Calculated properties

1. Q³ α-cristobalite SiO2(101) surface (4.9 SiOH nm⁻²), band of the skeletal bend at N bonded to two C, Hf and N (mixed with the skeletal bend at Hf bonded to two Cl, two N and two O; 2 modes per cell) at the reacting site after the step O-HfCl3* + Me2NNH2 → O-HfCl2(NHNMe2)* + HCl (earlier: HfCl4 binds at O-H and loses Cl as HCl), simulation cell of 1.6 nm²: DFT (PBEsol) (remark: not checked against measurements; the product may have lower forms; rough, from few k-points) absolute IR intensity A per cell (E ∥ surface, both directions summed) 40 km/mol